{"formula": "ordered crystalline IGZO", "case": "neutral missing O atom (v_O) (on the site with bonds of Ga 1.87, Zn 1.98, Zn 1.98, Ga 2.15 Å), neutral charge state", "xc": "HSE", "remark": "this method missed its lab check", "formation energy relative to ½ O2(g) [eV]": 4.11}
{"formula": "1T-hafnium disulfide", "case": "Li interstitial (Li_i), optimal growth conditions for forming the defect", "xc": "r²SCAN+rVV10 with HSE06 band edges", "E_form (EF at midgap) [eV]": -0.74}
{"formula": "Y3Mg3IrPdCu(11-20) surface", "sg": "P-6", "case": "terminated by 2 Mg, with IrPdCu beneath", "xc": "r²SCAN", "work function Φ [eV]": 3.42}
{"formula": "Y4Al2O9", "sg": "P21/c", "case": "(011) surface, ending in O over O and Al", "xc": "r²SCAN", "surface energy per unit area [J/m2]": 1.36}
{"formula": "pyroxene CaZnGe2O6", "case": "La-for-Ca substitution (La_Ca), optimal growth conditions for forming the defect", "xc": "r²SCAN with HSE06 band edges", "E_form (EF at midgap) [eV]": -0.42}
{"formula": "quartz (silica)", "sg": "P3_221", "case": "oxygen–silicon divacancy (v_O–v_Si)", "xc": "PBE0", "binding energy (isolated defects minus complex) for v_O^× + v_Si^× → (v_O-v_Si)^× [eV]": 4.97, "binding energy (isolated defects minus complex) for v_O^× + v_Si′ → (v_O-v_Si)′ [eV]": 5.49}
{"formula": "YAgSn2S4(100) surface", "sg": "P2/m", "case": "terminated by half a layer of YSn, with 2 S beneath", "xc": "r²SCAN", "vertical relaxation of surface tin (negative towards the centre of the slab) [Å]": 0.45, "vertical relaxation of surface yttrium (negative towards the centre of the slab) [Å]": -1.83}
{"formula": "K3BS3(001) surface", "sg": "P2_1/c", "case": "K-terminated, with KS beneath, from the bulk band edges", "xc": "r²SCAN+rVV10", "electron affinity (EA) [eV]": 1.06}
{"formula": "HgCd2S3(110) surface", "sg": "Cmc2_1", "case": "HgCdS2-terminated, with Cd2S2 beneath", "xc": "r²SCAN+rVV10", "surface energy per unit area [J/m2]": 0.43}
{"formula": "CdAlSbS", "sg": "R3m", "case": "O on Sb's site, in the growth that favours it most", "xc": "r²SCAN+rVV10 with HSE06 band edges", "E_form (EF at midgap) [eV]": 2.65}
{"formula": "AlCrS3", "sg": "Cmc2_1", "xc": "HSE", "calculated monolayer bandgap Eg [eV]": 2.31}
{"formula": "Ni4Au2Si7(010) surface", "sg": "C2/m", "case": "Ni4Au2Si7-terminated, with Ni4Au2Si7 beneath", "xc": "r²SCAN", "work function Φ [eV]": 4.92}